AlGa2In3Sb6 (P2, monoclinic) by WC -> computed gap between the highest occupied and lowest unoccupied levels 0.000 eV
VMoW2Te8 (P3m1, trigonal) by hybrid DFT (HSE06) (remark: doubtful: the moment doesn't fit the electron count, so bands are partly filled on this k-mesh) -> computed gap between the highest occupied and lowest unoccupied levels 0.000 eV, maximum local spin moment 1.829 μ_B
GeAs2Te4 (R-3m, rhombohedral), Te-site Sc (3-fold site), 1 out of 16 by SOGGA -> computed gap between the highest occupied and lowest unoccupied levels 0.000 eV
BS2 (P21/c), C substituting for B (site 2 of 2), 1 in 8 by DFT (LDA) -> computed gap between the highest occupied and lowest unoccupied levels 0.336 eV
GeBi2Te4 (R-3m, rhombohedral), Bi-site Re, 1 out of 8 by r²SCAN+rVV10 -> computed gap between the highest occupied and lowest unoccupied levels 0.000 eV
AuSrAs (P63/mmc, hexagonal), As-site Se, 1 out of 8 by DFT-PBEsol -> computed gap between the highest occupied and lowest unoccupied levels 0.000 eV
ordered Mg0.625Zn0.375O (P2/m, monoclinic), Mg-site Ag (site 3 of 3), 1 out of 10 by PBE0 -> computed gap between the highest occupied and lowest unoccupied levels 1.861 eV, net spin magnetisation per cell 1 μ_B, maximum local spin moment 0.464 μ_B
Pb2HgSr4 (R-3m, rhombohedral), Sr-site Lu (7-fold site), 1 out of 16 by r²SCAN+rVV10 (remark: doubtful: the moment doesn't fit the electron count, so bands are partly filled on this k-mesh) -> computed gap between the highest occupied and lowest unoccupied levels 0.000 eV
3R graphite (C), substitutional P atom, 1 out of 50 by r²SCAN+rVV10 -> computed gap between the highest occupied and lowest unoccupied levels 0.000 eV
delafossite CuInO2 (R-3m), Mn substituting for In, 1 in 7 by hybrid DFT (HSE06) -> computed gap between the highest occupied and lowest unoccupied levels 1.340 eV, net spin magnetisation per cell 4 μ_B, maximum local spin moment 3.880 μ_B
delafossite YCuO2 (R-3m), Hg substituting for Cu, 1 in 7 by r²SCAN+rVV10 -> computed gap between the highest occupied and lowest unoccupied levels 0.284 eV
Hg3Cd3S2Te4 (Pm, monoclinic), neutral Cd monovacancy (next to 4 Te), calculated in a cell of 24 atoms by r²SCAN+rVV10 -> computed gap between the highest occupied and lowest unoccupied levels 0.000 eV
ZnCdMg2O4 (P-4m2, tetragonal), neutral Zn monovacancy, calculated in a cell of 32 atoms by PBEsol+SOC -> computed gap between the highest occupied and lowest unoccupied levels 0.199 eV
Ge3Si4 (I-4m2, tetragonal), neutral Ge monovacancy (site 4 of 4), calculated in a cell of 28 atoms by DFT (r2SCAN) -> computed gap between the highest occupied and lowest unoccupied levels 0.000 eV
Sn6SiO8 (I-4m2), W substituting for Sn, 1 in 12 by DFT-PBEsol (remark: doubtful: the moment doesn't fit the electron count, so bands are partly filled on this k-mesh) -> computed gap between the highest occupied and lowest unoccupied levels 0.000 eV
Ga4In2P3Sb3 (P3m1, trigonal) by WC -> computed gap between the highest occupied and lowest unoccupied levels 0.000 eV